DFT results

* ZrRu3B in Pm-3m: PBEsol formation enthalpy -0.4 eV/atom
* MgY3N in Pm-3m: optB86b-vdW (remark: without LO-TO splitting) highest Γ-point phonon frequency 346 cm⁻¹
* ordered RuAl0.75In2.25 in P1: HSE06 theoretical smallest valence-to-conduction band gap at the same k-point 0.941 eV
* ClF in P2_1/c, at 4.5 GPa: HSE06+D3 average volume per atom 16 Å³/atom